Calculated properties

dehydrated a-SiO$_2$ (strained, exposed Si sites, 1.4 free OH nm⁻²), O atom (in CO; bonded to C) of reacted CO (inserted into a surface Si-O bond), coverage 0.69 per nm² / PBEsol ΔSCF on r²SCAN+rVV10 geometries (remark: its lab check passed, but had no case like this; one small patch, and a learned potential made the glass; the surface is metastable, as it has a lower form; other products may be lower) / core-level O 1s binding energy (from the vacuum level of the adsorbate-free surface, calibrated to one measured line) 538.12 eV / core-level O 1s binding-energy shift (relative to the substrate's own line) -0.06 eV